First-principles data

tetragonal La₂Ag₂Ti₂GeO₁₀ (I4/mmm, tetragonal) / r2SCAN / density 6.55 g/cm³ / energy above competing phases 38 meV/atom / cohesive energy 5.92 eV/atom
monoclinic Cs₂GaTaSe₄S (C2, monoclinic) / r²SCAN+rVV10 / density 5.10 g/cm³ / energy above competing phases 22 meV/atom / cohesive energy 4.17 eV/atom
rhombohedral Mg₃VS₄ (R3̄m, rhombohedral) / r²SCAN+rVV10 / density 3.07 g/cm³ / energy above competing phases 34 meV/atom / cohesive energy 4.41 eV/atom
rhombohedral CoPt₃As₈ (R3̄, rhombohedral) / r2SCAN / density 9.86 g/cm³ / energy above competing phases 44 meV/atom / cohesive energy 4.18 eV/atom / states at Fermi level 0.39 per eV per atom
orthorhombic LiAgAu₂Ti₂O₆ (Cmcm, orthorhombic) / r2SCAN / density 7.96 g/cm³ / energy above competing phases -2 meV/atom / cohesive energy 5.17 eV/atom
Pt6SnBi (I4mm) / r2SCAN / density 17.36 g/cm³ / energy above competing phases 64 meV/atom / cohesive energy 5.15 eV/atom / states at Fermi level 0.62 per eV per atom
tetragonal RbBa₄Nb₁₁O₂₂ (P4/mmm, tetragonal) / r2SCAN / density 6.18 g/cm³ / energy above competing phases 43 meV/atom / cohesive energy 6.53 eV/atom / states at Fermi level 0.20 per eV per atom
cubic SrPd₃O₄ (Pm3̄n, cubic) / r²SCAN+rVV10 / density 7.92 g/cm³ / energy above competing phases -99 meV/atom / cohesive energy 4.69 eV/atom
tetragonal Ta₄AgSe₂ (I4/mmm, tetragonal) / r²SCAN+rVV10 / density 12.97 g/cm³ / energy above competing phases 141 meV/atom / cohesive energy 6.31 eV/atom / states at Fermi level 0.44 per eV per atom
monoclinic CaB₃N₄H (P2₁/c, monoclinic) / r2SCAN / density 2.28 g/cm³ / energy above competing phases 41 meV/atom / cohesive energy 5.88 eV/atom
cubic MgSc₂O₄ (Fd3̄m, cubic) / PBEsol / density 3.57 g/cm³ / energy above competing phases 43 meV/atom
monoclinic YBi₂ScO₈ (C2/c, monoclinic) / r2SCAN / density 7.24 g/cm³ / energy above competing phases 11 meV/atom / cohesive energy 5.13 eV/atom